Boltzmann equation in the hybrid HSE06, with O's mass set to 4 predicts that grattarolaite (Fe3O3(PO4)) (R3m) (temperature: 300, mass of: O, mass: 4.0) has a mean width of the phonons, as a share of their frequency, at 300 K by the Boltzmann equation in HSE06, with one element's mass changed of 2.52 %, a share of the lattice thermal conductivity that is tunnelling between modes at 300 K by the Boltzmann equation in HSE06, with one element's mass changed of 3.36 %, a share of the heat-carrying phonons' scattering that is by four-phonon collisions at 300 K by the Boltzmann equation in HSE06, with one element's mass changed of 15.3 % and a free path beyond which half of the heat is carried at 300 K by the Boltzmann equation in HSE06, with one element's mass changed of 33.8 nm. Boltzmann equation in the hybrid HSE06, with O's mass set to 4 predicts that vanadium monoxide (VO) (Pmmn, no. 59) (temperature: 300, grain: 20, mass of: O, mass: 4.0) has a mean width of the phonons, as a share of their frequency, at 300 K by the Boltzmann equation in HSE06, with one element's mass changed of 0.74 %, a share of the lattice thermal conductivity that is tunnelling between modes at 300 K by the Boltzmann equation in HSE06, with one element's mass changed of 0.12 %, a share of the heat-carrying phonons' scattering that is by four-phonon collisions at 300 K by the Boltzmann equation in HSE06, with one element's mass changed of 12.2 % and a free path beyond which half of the heat is carried at 300 K by the Boltzmann equation in HSE06, with one element's mass changed of 128.3 nm.